Crystal	Symmetry	System	Method	DFT (r2SCAN+rVV10) work of adhesion to the silver (001) surface [J/m^2]	Wetting ratio with the silver (001) surface calculated using r2SCAN with the rVV10 van der Waals correction	Interface energy with Ag(001) (r2SCAN+rVV10) [J/m^2]
CuSScSe	#12	partner: Ag(001), face: (1 0 0)	r2SCAN+rVV10	1.11	0.43	0.71